* initially adsorbate-free Cu(110) slab with Cl added at an areal density of 8.4 nm⁻², recoil ejection of Cl from the surface, PKA: outermost Cl with 2 Cl–Cu bonds to the surface, direction: outward normal, cell: 0.72 nm², temperature: 0 K: r2SCAN+rVV10 on r2SCAN geometries (remark: the same calculation in r2SCAN missed its lab check on differences between elements' cohesive energies) energy to remove a neutral Cl atom to infinity without relaxation 3.70 eV
* amorphous SiO2 slab with 4.1 Si-bound CH3 groups per nm² of surface, etch step (*O)3Si(CH3) + HF(g) → (*O)2SiF(CH3) + *OH (HF breaking the Si-O back bond), Si center with bond distances of 1.61, 1.64 and 1.66 Å to O and 1.84 Å to C before reaction, 1.66 Å bond cleaved, 1.45 nm² simulation cell: transition-state theory on rev-vdW-DF2//r2SCAN+rVV10 (remark: r2SCAN+rVV10 missed its lab check on barriers; may include the release of crowding strain; one patch of a glass that a learned potential made; one site of one small amorphous model) log₁₀[r(1 Torr, 25 °C)/s⁻¹] for reaction from the gas phase (r per free site) -9.8, log₁₀[r(1 Torr, 250 °C)/s⁻¹] for reaction from the gas phase (r per free site) -4.5, log₁₀[r(1 Torr, 600 °C)/s⁻¹] for reaction from the gas phase (r per free site) -1.6, log₁₀ of the surface reaction rate constant k (s⁻¹) from the adsorbed state at 25 °C -6.6, log₁₀ of the surface reaction rate constant k (s⁻¹) from the adsorbed state at 250 °C 1.3, log₁₀ of the surface reaction rate constant k (s⁻¹) from the adsorbed state at 600 °C 5.5
* Si, C–C complex (C_i–C_i), charge -1, spin 1/2, about Cs symmetry, nucleus: C with 3 Si at 1.77 to 1.81 Å, part of the defect, 2.66 Å from the atom with the most spin: HSE06 hybrid DFT A_iso(¹³C) -1.23 MHz, dipolar ¹³C hyperfine coupling constant T (A∥ = a_iso + 2T) -0.55 MHz, integrated spin magnetization in the atom's Voronoi volume 0.007 electrons, site-projected net spin of p character (PAW sphere) 0.003 electrons
* InGaZnO4 (amorphous, low density, 5.24 g/cm³), H atom (of a hydroxyl; nearest O at 0.977 and 2.00 Å; its O has Ga at 1.88 Å (which has 4 O), In at 2.17 Å (5 O)) at interstitial H (charge +1; as a hydroxyl; nearest metals Ga at 2.3 Å, Zn at 2.5 Å, In at 2.6 Å, Ga at 2.8 Å and Zn at 3.4 Å): LAK on r2SCAN geometries (remark: such values missed their lab check, which had only other elements; a learned potential made the glass; includes a lasting rearrangement of the glass) quadrupolar coupling C_Q(²H) 0.259 MHz, EFG asymmetry parameter η 0.11